DFT results

r²SCAN+rVV10 predicts that the reaction Ge-Ge + HF → Ge-F + H-Ge of one molecule with one Ge-Ge bond in a-GeSe (at one 2.5 Å bond picked for a low product, with the attacked Ge bonded to 3 Se and 1 Ge, and the leaving Ge to 4 Ge at angles of 82°, 107° and 112° to the bond, with the molecule beside it, before it reacts) (remark: a learned potential made the glass) has a Bader charge of the attacked Ge of 0.76 e, a Bader charge of the leaving Ge of 0.11 e, a Bader charge of the molecule's F of -0.80 e and a Bader charge of the transferred H of 0.65 e.